Crystal & System & Theory & Remark & Result \\
\hline
H as an interstitial at the interface of NiSi2(110) on Si(110) & 1.59×10¹⁴ per cm² & HSE06 & another sort of site lies lower; an idealized interface; the same calculation in r2SCAN failed its lab check & segregation energy from bulk Si -1.24 eV; bulk-to-interface segregation energy ΔE$_{seg}$ (NiSi$_{2}$ bulk reference) -1.11 eV; partition energy in NiSi$_{2}$ relative to Si -0.13 eV; change in n-type Schottky barrier height (doped − undoped) -0.04 eV \\
Sc_Ti substitutional defect at the interface between Ti$_{5}$Si$_{3}$(10-11) and Si(001) & incorporated dose: 1.69x10^14 at/cm2 & r2SCAN & the contact is strongly strained; an idealized interface; this method failed its lab check & bulk-to-interface segregation energy ΔE$_{seg}$ (Ti$_{5}$Si$_{3}$ bulk reference) -0.74 eV \\
sulfur replacing silicon at the interface between type-B CoSi$_{2}$(111) and Si(111) & incorporated dose: 1.95x10^14 at/cm2 & HSE06 & the contact is strongly strained; a lone dopant may differ; an idealized interface; the same calculation in r2SCAN failed its lab check & segregation energy from bulk Si -1.68 eV; bulk-to-interface segregation energy ΔE$_{seg}$ (CoSi$_{2}$ bulk reference) -1.57 eV \\
H as an interstitial at the interface of In0.5Al0.5P on In0.5Ga0.5P(001) & 1.55×10¹⁴ per cm² & HSE06 & - & bulk-to-interface segregation energy ΔE$_{seg}$ (In$_{0.5}$Ga$_{0.5}$P bulk reference) 0.05 eV; bulk-to-interface segregation energy ΔE$_{seg}$ (In$_{0.5}$Al$_{0.5}$P bulk reference) -0.03 eV; site-energy difference ΔE (In$_{0.5}$Al$_{0.5}$P interior − In$_{0.5}$Ga$_{0.5}$P interior) 0.08 eV; band offset shift (In$_{0.5}$Al$_{0.5}$P − In$_{0.5}$Ga$_{0.5}$P) -0.02 eV \\